DFT results

## hexagonal Fe₂CoPd (P6̄m2)
PBE results
density of states within about 0.2 eV of the Fermi level: 1.259 states/eV per atom
mean Fermi velocity: 2.275 10⁵ m/s
spin polarisation near the Fermi level: -74.06 %
largest spin moment on one atom: 2.714 μB
Drude plasma energy (mean over directions): 5.438 eV
Drude plasma energy (in the basal plane): 5.830 eV

## hexagonal Au₂In (P6₃/mmc), at 2.5 GPa
rSCAN results
density of states within about 0.2 eV of the Fermi level: 0.254 states/eV per atom

## monoclinic AgCuAl₃ (Cm), +0.8% uniaxial strain along [100]
r²SCAN results
density of states within about 0.2 eV of the Fermi level: 0.301 states/eV per atom
energy relative to the unstrained cell: 0.396 meV/atom
uniaxial stress, positive in tension: 0.855 GPa

## tetragonal PdZnAl₄ (I422), -1.2% biaxial strain in the (100) plane
LDA results
density of states within about 0.2 eV of the Fermi level: 0.357 states/eV per atom

## rocksalt NiO, -3% biaxial strain in the (110) plane
WC results
density of states within about 0.2 eV of the Fermi level: 0.686 states/eV per atom
mean Fermi velocity: 3.242 10⁵ m/s
spin polarisation near the Fermi level: -5.20 %
largest spin moment on one atom: 1.314 μB
experiment: unstrained NiO (rock salt, Fm-3m): ordered moment 1.8 μB (for Ni, approximate)

## orthorhombic ZrTa₂WC₄ (Cmmm), +1% biaxial strain in the (010) plane
PW91 results
density of states within about 0.2 eV of the Fermi level: 0.316 states/eV per atom

## orthorhombic TiNbO₄ (Cmmm)
PBEsol results
density of states within about 0.2 eV of the Fermi level: 0.560 states/eV per atom

## NbNBr, 2D sheet
r²SCAN results
density of states within about 0.2 eV of the Fermi level: 1.371 states/eV per atom

## ZrW2N3 (P-3m1)
PBE results
density of states within about 0.2 eV of the Fermi level: 0.438 states/eV per atom

## trigonal YbReMnSb₂ (P3m1)
RPBE results
density of states within about 0.2 eV of the Fermi level: 0.976 states/eV per atom
spin polarisation near the Fermi level: 50.54 %
largest spin moment on one atom: 3.193 μB

## fcc Li
PBEsol+SOC results
density of states within about 0.2 eV of the Fermi level: 0.497 states/eV per atom
mean Fermi velocity: 7.929 10⁵ m/s
shear modulus (Hill average): 5.70 GPa
Young's modulus (Hill average): 15.05 GPa
elastic constant C11: 16.33 GPa
elastic constant C12: 12.72 GPa
experiment: Li (bcc, Im-3m): Young's modulus 11.47 GPa (83 K); Li (phase not stated): shear modulus 4.2 GPa (83 K, low reliability)

## tetragonal Co₆PdGaN₂ (P4/mmm), +3% shear strain between [110] and [001]
PBEsol results
density of states within about 0.2 eV of the Fermi level: 1.102 states/eV per atom
spin polarisation near the Fermi level: -52.71 %
largest spin moment on one atom: 1.397 μB
energy relative to the unstrained cell: 2.239 meV/atom
shear stress: 2.312 GPa

## CsCl-type MnHg (Pm-3m)
PBE results
remark: not the ground state
density of states within about 0.2 eV of the Fermi level: 0.781 states/eV per atom
mean Fermi velocity: 4.371 10⁵ m/s
spin polarisation near the Fermi level: -58.42 %
largest spin moment on one atom: 3.853 μB
experiment: ordered moment 3.9 μB (for Mn, neutron diffraction)

## Hf₂TaSe₆, 2D sheet, +3.2% biaxial strain in its plane
r2SCAN+rVV10 results
density of states within about 0.2 eV of the Fermi level: 0.386 states/eV per atom

## cubic NiAl (P2₁3), on the lattice of PtAl
r²SCAN results
density of states within about 0.2 eV of the Fermi level: 0.358 states/eV per atom

## tetragonal MgNd₂Cu₂ (P4/mbm)
PBEsol results
remark: doubtful
density of states within about 0.2 eV of the Fermi level: 2.975 states/eV per atom

## rocksalt ScN
PW91 results
density of states within about 0.2 eV of the Fermi level: 0.022 states/eV per atom

## TiAl (P-6m2), +1.6% biaxial strain in the (11-20) plane
LDA results
density of states within about 0.2 eV of the Fermi level: 1.230 states/eV per atom
mean Fermi velocity: 2.929 10⁵ m/s

## HfTiV2N4 (P2/m), +2% biaxial strain in the (001) plane
PBEsol results
density of states within about 0.2 eV of the Fermi level: 0.542 states/eV per atom
energy relative to the unstrained cell: 11.97 meV/atom
mean in-plane stress, positive in tension: 10.08 GPa

## B2 ZnAu, on the lattice of TiAu
r²SCAN results
density of states within about 0.2 eV of the Fermi level: 0.240 states/eV per atom
mean Fermi velocity: 15.76 10⁵ m/s

## β-PdZn (P4/mmm), +1.6% uniaxial strain along [001], other dimensions held
PBEsol results
density of states within about 0.2 eV of the Fermi level: 0.212 states/eV per atom
mean Fermi velocity: 11.48 10⁵ m/s
energy relative to the unstrained cell: 1.556 meV/atom
uniaxial stress, positive in tension: 3.042 GPa

## Ag2NiSn (Pmm2), +4.5% biaxial strain in the (001) plane, other dimensions held
PBEsol results
density of states within about 0.2 eV of the Fermi level: 0.541 states/eV per atom
energy relative to the unstrained cell: 46.92 meV/atom
mean in-plane stress, positive in tension: 9.174 GPa

## rhombohedral La₂Ag₄CdGa (R3̄m)
r2SCAN+rVV10 results
density of states within about 0.2 eV of the Fermi level: 0.500 states/eV per atom

## hexagonal TaSe₂ (P6₃/mmc)
LDA results
density of states within about 0.2 eV of the Fermi level: 0.791 states/eV per atom